Computed values

the complex of Ti(CH3)Br3 with Ga(CH3)2Br formed when TiBr4 and Ga(CH3)3 exchange ligands in the gas phase (2S+1 = 1) was studied in r²SCAN-D4//ωB97X-D3(BJ) (remark: not checked against measurements), where its enthalpy relative to the separated reactants at 298 K equals -35.9 kJ mol⁻¹.

the reactant complex of the gas-phase oxidative addition Rh(acac)(CO) + HBr → RhH(acac)Br(CO) (singlet; acac: acetylacetonate) was studied in ωB97M-V//ωB97X-D3(BJ) (remark: not checked against measurements), where its enthalpy relative to the separated reactants at 298 K equals -80.9 kJ mol⁻¹.

Within r²SCAN-D4//ωB97X-D3(BJ), the reactant complex of the gas-phase protolysis Sn(CH3O)Cl + CH3OH → Sn(CH3O)2 + HCl (singlet) (remark: not checked against measurements) is found to have an enthalpy relative to the separated reactants at 298 K of -59.9 kJ mol⁻¹.

the product complex of the gas-phase abstraction Al(CH3CH(CH3)O)(CH3)2 + CF3 → Al(CH3CH(CH2)O)(CH3)2 + CHF3 (total electron spin 1/2) was studied in PW6B95-D3(BJ)//ωB97X-D3(BJ) (remark: not checked against measurements), where its enthalpy relative to the separated reactants at 298 K equals -32.4 kJ mol⁻¹.

Within PW6B95-D3(BJ)//ωB97X-D3(BJ), the post-reaction complex of the silylation MoOF4 + SiHCl3 → MoO(SiCl3)F3 + HF in the gas phase (2S+1 = 1) (remark: not checked against measurements) is found to have an enthalpy relative to the separated reactants at 298 K of 63.8 kJ mol⁻¹.

the reactant complex of the gas-phase protolysis Ta(CH3)3Cl2 + PH3 → Ta(CH3)2(PH2)Cl2 + CH4 (singlet) was studied in ωB97M-V//ωB97X-D3(BJ) (remark: not checked against measurements), where its enthalpy relative to the separated reactants at 298 K equals -5.2 kJ mol⁻¹.

the gas-phase adduct of MoCl4 with CH3CH2OH preceding protonolysis to Mo(CH3CH2O)Cl3 and HCl (total spin 1) was studied in PW6B95-D3(BJ)//ωB97X-D3(BJ) (remark: not checked against measurements), where its enthalpy relative to the separated reactants at 298 K equals -73.8 kJ mol⁻¹.

Within ωB97M-V//ωB97X-D3(BJ), the gas-phase adduct of VOCl3 with N2H4 preceding protonolysis to VO(NH2NH)Cl2 and HCl (2S+1 = 1) (remark: not checked against measurements) is found to have an enthalpy relative to the separated reactants at 298 K of -70.3 kJ mol⁻¹.

the reactant complex of the gas-phase abstraction Zn(C2H5)2 + O → Zn(CH3CH)(C2H5) + OH (triplet) was studied in r²SCAN-D4//ωB97X-D3(BJ) (remark: not checked against measurements), where its enthalpy relative to the separated reactants at 298 K equals -155.0 kJ mol⁻¹.

the complex of Co(C2H5)(CO)3 with Al(CH2CHCH2)(C2H5)2 formed when Co(CH2CHCH2)(CO)3 and Al(C2H5)3 exchange ligands in the gas phase (2S+1 = 1) was studied in ωB97M-V//ωB97X-D3(BJ) (remark: not checked against measurements), where its enthalpy relative to the separated reactants at 298 K equals 21.9 kJ mol⁻¹.

Within ωB97M-V//ωB97X-D3(BJ), the gas-phase adduct of BBr3 with CH3CH2OH preceding protonolysis to BBr2OCH2CH3 and HBr (2S+1 = 1) (remark: not checked against measurements) is found to have an enthalpy relative to the separated reactants at 298 K of -66.3 kJ mol⁻¹.

the ScBr3·CH3CH(CH3)OH adduct preceding gas-phase protolysis to Sc(CH3CH(CH3)O)Br2 and HBr (2S+1 = 1) was studied in PBE0-D3(BJ)//ωB97X-D3(BJ) (remark: not checked against measurements), where its enthalpy relative to the separated reactants at 298 K equals -151.7 kJ mol⁻¹.

Within r²SCAN-D4//ωB97X-D3(BJ), the reactant complex of the gas-phase oxidative addition Mo(CH2CHCHCH2)2 + H2O → MoH(CH2CHCHCH2)2(OH) (triplet) (remark: not checked against measurements) is found to have an enthalpy relative to the separated reactants at 298 K of -28.1 kJ mol⁻¹.

the reactant complex of the gas-phase abstraction Al(CH3CH(CH3)O)(CH3)2 + Br → Al(CH3CH(CH3)O)(CH2)(CH3) + HBr (total electron spin 1/2) was studied in PBE0-D3(BJ)//ωB97X-D3(BJ) (remark: not checked against measurements), where its enthalpy relative to the separated reactants at 298 K equals -134.7 kJ mol⁻¹.

Within PBE0-D3(BJ)//ωB97X-D3(BJ), the reactant complex of the gas-phase abstraction Cu(hfac)(cod) + OH → Cu(cyclo[CH2CH2CHCHCH2CHCHCH])(hfac) + H2O (doublet; cod: 1,5-cyclooctadiene, hfac: hexafluoroacetylacetonate) (remark: not checked against measurements) is found to have an enthalpy relative to the separated reactants at 298 K of -133.9 kJ mol⁻¹.

the pre-abstraction complex for CrO2Cl2 + CH3 → CrO2Cl + CH3Cl (gas phase) (total electron spin 1/2) was studied in PBE0-D3(BJ)//ωB97X-D3(BJ) (remark: not checked against measurements), where its enthalpy relative to the separated reactants at 298 K equals -0.5 kJ mol⁻¹.